a 6-atom Au cluster on bare β-Si3N4(0001), lowest flat-lying form | r2SCAN+rVV10 (remark: the surface is metastable, as it has a lower form; the flat form isn't level) | shortest Au-Au distance within the cluster 2.64 Å | shortest distance to a surface N atom 2.09 Å | net Bader charge on the cluster -1.05 e | net Hirshfeld spin moment on the cluster 0.0 μB | adhesion energy against the free cluster frozen in this shape (positive if bound) 11.91 eV
Au5/Al(111), most stable three-dimensional or standing geometry | r2SCAN+rVV10 | shortest Au-Au distance within the cluster 2.68 Å | shortest distance to a surface Al atom 2.46 Å | net Bader charge on the cluster -5.34 e | net Hirshfeld spin moment on the cluster 0.0 μB | adhesion energy against the free cluster frozen in this shape (positive if bound) 10.80 eV
Au3/Ru(0001), most stable three-dimensional or standing geometry | r2SCAN+rVV10 | shortest Au-Au distance within the cluster 2.62 Å | shortest distance to a surface Ru atom 2.65 Å | net Bader charge on the cluster -0.54 e | net Hirshfeld spin moment on the cluster 0.0 μB | adhesion energy against the free cluster frozen in this shape (positive if bound) 6.46 eV
Au_4/MgO(100) (clean surface), most stable three-dimensional or standing geometry | r2SCAN+rVV10 | shortest Au-Au distance within the cluster 2.51 Å | shortest distance to a surface O atom 2.10 Å | net Bader charge on the cluster -0.51 e | net Hirshfeld spin moment on the cluster 0.0 μB | adhesion energy against the free cluster frozen in this shape (positive if bound) 3.16 eV